[RPBE] h-BN (space group P63/mmc), C on N's site next to interstitial H, at the measured lattice, charge 0, C3v symmetry: d(C–H) at the defect = 1.111 Å
[ωB97M-V//ωB97X-D3(BJ)] gas-phase electron-impact dissociative ionization TiF(OH) + e⁻ → OH⁺ + TiF + 2e⁻ (remark: not checked against measurements): 0 K thermochemical limit for the reaction = 18.17 eV
[ωB97M-V//ωB97X-D3(BJ)] the gas-phase dissociative ionization e⁻ + CuCl(CO) → Cu(CO)⁺ + Cl + 2 e⁻ (remark: not checked against measurements): 0 K thermochemical limit for the reaction = 11.50 eV
[GGA-PBEsol] tetragonal Ta₂Co (space group #140), r2SCAN-relaxed structure: mean Fermi velocity vF = 3.37 ×10⁵ m/s
[r2SCAN meta-GGA] yttrium–silicon co-doped tetragonal HfO₂ (P42/nmc), on 6.25% and 3.12% of cation sites respectively, with 1.56% of O sites vacant as compensation, zero external stress, random alloy modelled by one Hf₂₉Y₂SiO₆₃ SQS (remark: not checked against measurements; the tetragonal cell has distorted in this method): shortest edge length of the pseudo-cubic unit cell = 5.083 Å, intermediate edge length of the pseudocubic cell = 5.104 Å, length of the longest pseudocubic cell edge = 5.164 Å
[r2SCAN meta-GGA] amorphous indium zinc oxide with an atomic In:Zn ratio of 1:2, O atom (bonded to 1 In and 3 Zn; 3.47 Å from the defect) at an O vacancy holding one H (charge -1; as H on metal; the missing O was bonded to 4 In; nearest metals In at 1.9 Å, In at 2.2 Å, In at 2.3 Å, In at 2.7 Å and Zn at 2.9 Å) (remark: such values missed their lab check; a learned potential made the glass; it may ionize in a larger cell; metals trap two of the electrons, and in HSE06 such forms are almost never as stable as charge +1): ¹⁷O quadrupole coupling constant (C_Q) = 3.17 MHz, asymmetry parameter of the nuclear quadrupole interaction = 0.55
[ωB97M-V/SMD//B3LYP-D4] HF/HCl-induced Si–O scission in Si(OSiH₃)₂(OH)-OSiH₃ (a cluster mimicking SiO₂) in aqueous medium, 1 M pre-complexed etchant, +3 explicit H2O, associative route (remark: this method missed its lab check; the change with temperature is unreliable): Gibbs free energy barrier at 80 °C (largest rise from the reactants or any preceding minimum) = 73.9 kJ mol⁻¹, log10 of the Eyring rate constant per bond (s⁻¹) at 80 °C and 1 M preassociated etchant = 1.9
[HSE06 on r2SCAN geometries] amorphous InGaZnO4 of low density (5.53 g/cm³), Ga atom (bonded to 4 O; 3.61 Å from the defect) at interstitial H (charge -1; as a hydroxyl; nearest metals Ga at 2.4 Å, Zn at 2.5 Å, Zn at 2.5 Å, Zn at 2.9 Å and Ga at 3.1 Å) (remark: such values missed their lab check; a learned potential made the glass; it may ionize in a larger cell; metals trap two of the electrons, and in HSE06 such forms are almost never as stable as charge +1; includes a lasting rearrangement of the glass): ⁷¹Ga NMR quadrupolar coupling parameter C_Q = 7.7 MHz
[RPBE//r2SCAN+rVV10] pristine TiN(100), reaction HfCp(OMe)3 → Hf(C5H5)(OMe)2* + OMe* (HfCp(OMe)3 = (cyclopentadienyl)trimethoxohafnium), lateral cell area: 1.16 nm² (remark: not checked against measurements): ΔE_rxn (separated reactants → adsorbed products) = 0.18 eV
[r2SCAN meta-GGA] N occupying the oxygen site in amorphous 2:1:1 In-Ga-Zn oxide, site: O, original coordination: 2 Zn (1.92, 2.02 Å) + 2 In (2.09, 2.15 Å), Fermi level: CBM, reference states: ½N₂ and ½O₂ (remark: a learned potential made the glass; not checked against measurements, and a related check on crystals missed; a single hole may be bound too weakly; one site in one model): formation energy in charge state 0 = 4.56 eV
[r2SCAN meta-GGA] hexagonal molybdenum phosphide (space group #187), free-standing 0.8 nm thick (0001) film, 5-atomic-layer slab, Mo termination on both surfaces, ordered N overlayer adsorbed on the upper one at a coverage of 5.5 atoms/nm², 300 K, current ∥ [11̄00] (remark: not checked against measurements): ballistic-limit G/W (chemical potential shift Δμ = -0.2 eV) = 6.20 G₀/nm, ballistic-limit G/W (chemical potential shift Δμ = -0.1 eV) = 5.51 G₀/nm, ballistic-limit G/W (chemical potential shift Δμ = +0.1 eV) = 3.88 G₀/nm, ballistic-limit G/W (chemical potential shift Δμ = +0.2 eV) = 5.09 G₀/nm
[ωB97M-V/C-PCM//B3LYP-D4] aqueous Si-O hydrolysis of low-k OSG (cluster model Si(CH₃)(OH)₂-OSi(OH)₃), pure water, 3 explicit water molecules added, via the associative pathway (remark: this method missed its lab check; the change with temperature is unreliable): log10 of the Eyring rate constant per bond (s⁻¹) in pure water at 80 °C = -4.6, log10 of the Eyring rate constant per bond (s⁻¹) in pure water at 160 °C = -3.3